Computed values

We ran r2SCAN on HfNi$_5$P (space group P4/mmm, no. 123) and found that its volume is 12.2 Å³/atom.

We ran r2SCAN on Zr$_3$Ag$_2$Al$_7$ (space group R-3m, no. 166) and found that its volume is 17.4 Å³/atom.

We ran r2SCAN on CaMgAgZn2 (space group Imm2) and found that its volume is 20.8 Å³/atom.

We ran r2SCAN on CaScS$_2$F (space group P4/nmm, no. 129) and found that its volume is 18.5 Å³/atom.